monoclinic La4RhRu [C2/c, #15] by DFT-r2SCAN -> electrons per atom (filled shells, La 5d) 2.1, band centre from the Fermi level (filled shells, La 5d) -1.83 eV, electrons per atom (filled shells, La 4f) 0.2, band centre from the Fermi level (filled shells, La 4f) -1.98 eV, electrons per atom (filled shells, Ru 4d) 7.4, band centre from the Fermi level (filled shells, Ru 4d) -2.31 eV
triclinic C14H28CdN2O12S2 [P-1, #2] by r²SCAN+rVV10 shifted to the HSE06 gap -> refractive index at long wavelengths 1.63, electronic permittivity 2.66, refractive index at 589 nm 1.66, birefringence at long wavelengths 0.166, birefringence at 589 nm 0.187, Abbe number 35
orthorhombic GdKTe3Zn [Cmcm, #63] by r²SCAN+rVV10 shifted to the HSE06 gap -> theoretical onset above band gap 0.23 eV, onset of direct absorption at 10 per μm 2.71 eV, direct absorption at 589 nm 0.00 per μm, efficiency of an ideal solar cell 0.5 μm thick by direct absorption 14.6 %
Y2In5Ge [Pmmm] by DFT-r2SCAN -> resistivity times mean free path along worst axis 17.5 ×10⁻¹⁶ Ω m²
Hf6ON [P-31c] by DFT-r2SCAN -> elastic constant (C11) 260 GPa, elastic constant (C12) 113 GPa, elastic constant (C13) 102 GPa, elastic constant (C33) 281 GPa, elastic constant (C44) 95.4 GPa, elastic constant (C15) -3.2 GPa
orthorhombic B4Ca2Ni2Rh3 [Fmmm, #69] by DFT-r2SCAN -> interband ε2 (0.5 eV) 34, interband ε2 (0.75 eV) 31, interband ε2 (1 eV) 27, interband ε2 (1.25 eV) 25, interband ε2 (1.5 eV) 25, interband ε2 (2 eV) 15
monoclinic CoMnZn4 [C2/m, #12] by DFT-r2SCAN -> quadrupole coupling size (Co) 16.3 MHz, highest NQR line (Co) 3.42 MHz
monoclinic PbS4SiSr [P21/m, #11] by r²SCAN+rVV10 -> nearest neighbours (Si–S) 2.11 Å, nearest neighbours (Pb–S) 2.90 Å, nearest neighbours (Sr–S) 3.00 Å